First-principles data

[HSE06 on r2SCAN geometries] am-InGaZnO4, O atom (bonded to 3 In and 1 Zn; 3.43 Å from the defect) at an O vacancy holding two H (charge +2; as one H on metal and a hydroxyl; the missing O was bonded to 1 In and 2 Ga; nearest metals Ga at 1.9 Å, Ga at 2.1 Å, In at 2.3 Å, Zn at 2.9 Å and Zn at 3.1 Å) (remark: such values missed their lab check; a learned potential made the glass; includes a lasting rearrangement of the glass): quadrupole coupling C_Q of ¹⁷O = -2.78 MHz
[LAK on r2SCAN geometries] a-In–Ga–Zn–O with cation ratio In:Ga:Zn = 2:1:1, O atom (bonded to 1 In, 1 Ga and 1 Zn at 1.90 to 2.07 Å), sample 4, generated by quenching, no defect introduced (remark: such values missed their lab check; a learned potential made the glass): quadrupole coupling C_Q of ¹⁷O = 5.55 MHz
[HSE06 on r2SCAN geometries] am-In2O3, O atom (bonded to 4 In; to 3 In without the defect; 2.77 Å from the defect) at an O vacancy (charge +2; the missing O was bonded to 4 In; nearest metals In at 2.2 Å, In at 2.3 Å, In at 2.3 Å, In at 2.7 Å and In at 3.6 Å) (remark: such values missed their lab check; a learned potential made the glass; includes a lasting rearrangement of the glass): quadrupole coupling C_Q of ¹⁷O = -1.30 MHz
[DFT (r2SCAN)] a-In–Ga–Zn–O with cation ratio In:Ga:Zn = 4:2:3, O atom (bonded to 1 In, 1 Ga and 2 Zn; 3.87 Å from the defect) at interstitial H (charge +1; as a hydroxyl; nearest metals Zn at 2.5 Å, Zn at 2.5 Å, In at 2.5 Å, Ga at 2.8 Å and Ga at 2.8 Å) (remark: such values missed their lab check; a learned potential made the glass): quadrupole coupling C_Q of ¹⁷O = 1.49 MHz, field-gradient asymmetry η = 0.28
[LAK on r2SCAN geometries] amorphous indium-gallium oxide (1:2 In:Ga), O atom (bonded to 3 Ga at 1.83 to 1.95 Å), sample 2, generated by quenching, no defect introduced (remark: such values missed their lab check; a learned potential made the glass): quadrupole coupling C_Q of ¹⁷O = 5.78 MHz
[HSE06 on r2SCAN geometries] a-In–Ga–Zn–O with cation ratio In:Ga:Zn = 1:1:2, O atom (bonded to 1 In, 1 Ga and 2 Zn; 3.96 Å from the defect) at interstitial H (charge -1; as H on metal; nearest metals Ga at 1.7 Å, In at 1.9 Å, Zn at 2.7 Å, In at 3.1 Å and Zn at 3.2 Å) (remark: such values missed their lab check; a learned potential made the glass; usually not the lowest form at this charge): quadrupole coupling C_Q of ¹⁷O = -2.72 MHz
[HSE06 on r2SCAN geometries] a-In–Ga–Zn–O with cation ratio In:Ga:Zn = 2:2:1, O atom (bonded to 2 In and 1 Ga at 1.85 to 2.16 Å), sample 7, generated by quenching, no defect introduced (remark: such values missed their lab check; a learned potential made the glass): quadrupole coupling C_Q of ¹⁷O = 4.47 MHz
[HSE06 on r2SCAN geometries] a-In–Ga–Zn–O with cation ratio In:Ga:Zn = 1:1:4, O atom (bonded to 2 In and 2 Zn; 3.54 Å from the defect) at an O vacancy (charge 0; the missing O was bonded to 2 In and 2 Zn; nearest metals In at 1.8 Å, In at 2.2 Å, Zn at 2.4 Å, Zn at 3.0 Å and Zn at 3.4 Å) (remark: such values missed their lab check; a learned potential made the glass; it may ionize in a larger cell): quadrupole coupling C_Q of ¹⁷O = 2.45 MHz
[HSE06 on r2SCAN geometries] a-In–Ga–Zn–O with cation ratio In:Ga:Zn = 3:1:2, O atom (bonded to 2 In, 1 Ga and 1 Zn; 2.48 Å from the defect) at interstitial H (charge +1; as a hydroxyl; nearest metals Zn at 2.2 Å, Ga at 2.5 Å, In at 2.6 Å, In at 2.9 Å and In at 2.9 Å) (remark: such values missed their lab check; a learned potential made the glass): quadrupole coupling C_Q of ¹⁷O = 3.10 MHz
[DFT (r2SCAN)] a-In–Ga–Zn–O with cation ratio In:Ga:Zn = 10:1:1, O atom (bonded to 4 In at 2.11 to 2.30 Å) (the lower in coupling of 2 such), sample 3, generated by quenching, no defect introduced (remark: such values missed their lab check; a learned potential made the glass): quadrupole coupling C_Q of ¹⁷O = 1.23 MHz, field-gradient asymmetry η = 0.84